First-principles data

monoclinic WP2 (space group C2/m), substitutional Sn on the W site (Sn_W), on 1 of 12 sublattice sites; optB88-vdW (remark: doubtful: it includes the strain energy of another functional's geometry); energy of substitution 3.95 eV
wurtzite AlP, (11-20) surface, 15.4 Å thin film; HSE06@PBE; calculated smallest valence-to-conduction band gap at the same k-point 2.666 eV [experiment: bulk AlP (F-43m): smallest direct gap 3.62 eV]
tetragonal Sr2AuAl7 (space group P4mm), neutral interstitial Au (Au_i), 40 atoms per supercell; HSE12s; D(E) averaged from about 0.4 eV below to about 0.4 eV above EF 0.268 states/eV per atom
tetragonal PtAu4 (space group I4/m), (101) surface, 6.9 Å thin film; EAM (force field); surface energy 0.74 J m-2
TaNbSi (space group Fmmm); PBEsol; ΔHf -0.62 eV per atom
orthorhombic NiAg11Sn4 (space group Pmm2), substitutional In on the Ag site (In_Ag) (site 1 of 7), on 1 of 22 sublattice sites; PBEsol; D(E) averaged from about 0.4 eV below to about 0.4 eV above EF 0.334 states/eV per atom
rhombohedral CaZnPH (space group R-3m), (11-20) surface, 4.0 Å thin film; PET-OMAD-S (machine-learned potential); surface energy 0.75 J m-2
hexagonal W2Ru3Co3 (space group P-6m2); mBEEF; D(E) averaged from about 0.4 eV below to about 0.4 eV above EF 0.757 states/eV per atom
cubic spinel ZnGa2O4, substitutional Co on the Zn site (Co_Zn), on 1 of 4 sublattice sites; r2SCAN; energy of substitution 1.17 eV
trigonal GeSi5C5Sn (space group P3), substitutional B on the C site (B_C) (site 2 of 3), on 1 of 30 sublattice sites; r2SCAN; lattice constant a 5.680 Å; lattice parameter c 5.445 Å; average distance from the dopant site to its 4 nearest neighbors 1.995 Å; volume change per atom 0.566 %
rhombohedral Be6NiZn (space group R-3m), (11-20) surface, 3.7 Å thin film; PBEsol; surface energy 1.83 J m-2
Ba2CuO3 (space group Immm), Se substituting for O (next to 1 Cu), 1 in 15; r2SCAN; D(E) averaged from about 0.4 eV below to about 0.4 eV above EF 0.124 states/eV per atom